First-principles data

DD-r2SCAN predicts that an O_i center in indium gallium zinc oxide in P2/m, #10 (no cation disorder, net spin moment per supercell 1 μB in charge state -1 and 0 μB in charge state -2) (remark: one charge is never the lowest (negative U); such values missed their lab check) has a relaxation energy in charge state -1, from the equilibrium geometry of charge state -2 of 1.37 eV, a mean number of phonons emitted (Huang–Rhys factor) on relaxing in charge state -1 from the charge -2 geometry of 47, an effective phonon energy at charge -1, -1/-2 configuration coordinate of 26 meV, a relaxation energy in charge state -2, from the equilibrium geometry of charge state -1 of 1.89 eV, a mean number of phonons emitted (Huang–Rhys factor) on relaxing in charge state -2 from the charge -1 geometry of 61 and an effective phonon energy at charge -2, -1/-2 configuration coordinate of 28 meV. optB88-vdW//rev-vdW-DF2 gives the reaction SiF2I* → SiFI* + F* on Si-terminated ZrSi2(021) (axes c < a < b) (remark: not checked against measurements) a reaction energy with each species adsorbed separately of -0.11 eV. PBEsol gives 2D SnS (monolayer, SnS prototype) (armchair strain: +4%, zigzag axis: fixed, ions relaxed, initial structure: polar) (remark: not checked against measurements) a VBM relative to the vacuum level above of -4.608 eV and an E_CBM − E_vac (top side) of -3.341 eV. a collision-limit estimate on CCSD(T)//PBE0-D3(BJ) gives the gas-phase reaction [B(SiH3)3]2 → 2 B(SiH3)3 (remark: not checked against measurements) a log₁₀ of the upper-bound high-pressure-limit rate coefficient in s⁻¹ at 200 °C of -1.3, a log₁₀ of the upper-bound high-pressure-limit rate coefficient in s⁻¹ at 300 °C of 2.6 and a log₁₀ of the upper-bound high-pressure-limit rate coefficient in s⁻¹ at 400 °C of 5.4. r2SCAN+rVV10 gives the reaction O-H* + Ta(NtBu)(NEt2)3 → O-Ta(NtBu)(NEt2)2* + HNEt2 (first ligand exchange) on hydroxylated m-HfO2(-111), OH_t = 2.3 nm⁻² and OH_br = 2.3 nm⁻² (t = terminal, br = bridging) (1.31 nm² surface cell) a Bader charge of reacting H (TS) of 0.58 e, a Bader charge of reacting Ta (TS) of 2.54 e and a Bader charge of reacting N (TS) of -1.20 e. transition-state theory on HSE06-D3(BJ)//r2SCAN+rVV10 gives (diethylamino)trimethylsilane adsorbed on a-Si3N4 with 4.3 NH2/nm² and 4.3 NH/nm² (1.16 nm² supercell) (remark: not checked against measurements; one patch of a glass that a learned potential made; the slab has a lower form) an E_a(molecular desorption, 250 °C) in the Arrhenius rate law of 0.76 eV, a lg(k_des/s⁻¹), molecular desorption, T = 150 °C of 9.0, a lg(k_des/s⁻¹), molecular desorption, T = 250 °C of 10.8, a lg(k_des/s⁻¹), molecular desorption, T = 350 °C of 11.9 and a lg(k_des/s⁻¹), molecular desorption, T = 450 °C of 12.7. transition-state theory on rev-vdW-DF2//r2SCAN+rVV10 gives the reaction MoOF4 → MoOF3* + F* at a full inhibitor layer of bis(dimethylamino)dimethylsilane (bound by SiMe2(NMe2)2 → SiC6H17N2* + ½ H2; 2.0 per nm²), less one molecule per cell, on clean Mo(110) (1.54 nm² supercell, gas pressure 10 Pa) (remark: not checked against measurements; with estimated vibrations) an E_a(from adsorbed state, 400 °C) in the Arrhenius rate law of 0.13 eV, a log10 of the forward rate constant from the adsorbed state (s⁻¹) at 400 °C of 12.3, a log10 of the backward rate constant (s⁻¹) at 400 °C of 10.3 and a log10 of forward reaction events per site per second at 400 °C, disregarding the reverse reaction of 4.2. PBE0-D3(BJ) gives the gas-phase reaction MoF(OH)4 → MoF(OH)3 + OH an initial-state Mo-O bond length for the ligand that is lost of 1.875 Å, a total WMBO to the leaving ligand of 1.00, a k_rel (relaxed force constant) of the bond undergoing dissociation of 407 N/m, a total Bader charge of the departing ligand in the reactant complex of -0.49 e and a D_e to unrelaxed fragments of 378 kJ mol⁻¹.